DFT results

Crystal & Space group & Case & Method & Remark & net magnetic moment μ [μB per atom] \\
\hline
As3Fe3Ta2Ti & No. 38 & - & PBEsol & - & 0.09 \\
ClFeO2Sr(100) surface & No. 12 & 9.5 Å thick & HSE12s & not the ground state & 0.80 \\
CoPtCu2 & I4/mmm & - & MS-B86bl & - & 0.59 \\
CoRu7(11-20) surface & No. 187 & 5.4 Å thick & LDA & - & 0.17 \\